Simulation summary

| crystal | space group | case | theory | remark | result |
|---|---|---|---|---|---|
| monoclinic ordered Hf0.25Zr0.25Ti0.5S2 | Pm | Bi dopant on a Ti site (site 1 of 2), 1 in every 4 substituted | r²SCAN | doubtful: it includes the strain energy of another functional's geometry | substitution energy 4.29 eV |
| In4GaP3As2 | R3m | - | MACE-MPA-0 (machine-learned potential) | without LO-TO splitting | highest optical phonon frequency at Γ 329 cm-1 |